* monoclinic tantalum rhodium silicide TaRhSi [P21/m]: r2SCAN states at Fermi level with spin-orbit coupling 0.31 per eV per atom, cohesive energy with spin-orbit coupling 6.66 eV/atom
* cubic copper nickel telluride CuNi2Te4 [Fd-3m]: r2SCAN states at Fermi level with spin-orbit coupling 0.49 per eV per atom
* low-temperature Ni3Sn2: r2SCAN states at Fermi level with spin-orbit coupling 0.58 per eV per atom
* monoclinic Sr4AuIn intermetallic [C2/c]: r2SCAN states at Fermi level with spin-orbit coupling 0.84 per eV per atom